First-principles data

With HSE06 hybrid DFT, we obtain for B1 YN a mean electron effective mass of 0.23 electron masses. With r2SCAN meta-GGA, we obtain for a sheet of ZrBrCl in No. 160 (3 layers) a mean electron effective mass of 0.87 electron masses. With GLLB-SC, we obtain for ordered MgGeP$_{0.5}$Sb$_{0.5}$As in No. 5 a mean electron effective mass of 0.14 electron masses. Calculations on ordered Mg$_{0.5}$Zn$_{0.5}$Se$_{0.125}$Te$_{0.875}$ in No. 25 with BLYP yield a mean electron effective mass of 0.13 electron masses.